Computed values

| Formula | Space group | Case | Theory | Remark | Step binding energy (most stable step site vs. most stable terrace site, positive if the step is favored) [eV] | Step energy change Δβ per unit length (Si moved from terrace to step) [meV/Å] | log10 of the step-to-terrace site occupancy ratio (most stable site of each, dilute Boltzmann estimate at 25 °C) | log10 of the step-to-terrace site occupancy ratio (most stable site of each, dilute Boltzmann estimate at 200 °C) | log10 of the step-to-terrace site occupancy ratio (most stable site of each, dilute Boltzmann estimate at 400 °C) |
|---|---|---|---|---|---|---|---|---|---|
| Cu | Fm-3m | adsorbed atomic Si on the (100) surface, unreconstructed, with the step along [011], on the vicinal (9 -1 1) surface with terraces 11.4 Å wide, one Si per 7.6 Å of step | DFT (PBEsol) | the same calculation in r2SCAN+rVV10 missed its lab check | 0.38 | -50 | 6.4 | 4.0 | 2.8 |